| compound | space group | case | method | remark | result | measured |
|---|---|---|---|---|---|---|
| zinc-blende CdS | F4̄3m | +1.5% biaxial strain in the (111) plane | DFT (PBE) | doubtful | static ε_r 11 | unstrained CdS (P63mc): static permittivity = 8.9 (300 K) |
| MnCoNi₆ | P4/mmm | -3% uniaxial strain along [110], other dimensions held | PET-OMat-S (machine-learned potential) | - | E_strain 11.23 meV per atom; uniaxial stress (+ tensile, − compressive) -11.48 GPa | - |